Computed values

[r2SCAN on r2SCAN+rVV10 geometries] clean Ru(0001) surface, surface Ru atom (bonded to 9 Ru, and to Cl of the adsorbate; level with the adsorbate-free surface's top heavy atom; one of 8 alike) beside reacted MoOCl4 (split into ClMoO (on Ru) and 3 × Cl (on Ru)), coverage 0.99 per nm² (remark: other products may be lower): ground-state q_Bader(Ru) = 0.11 e, q_Bader(Ru) with the core hole (hole charge included) = -0.18 e, difference between the highest and lowest initial-state Ru 3d5/2 shifts of like atoms = 0.11 eV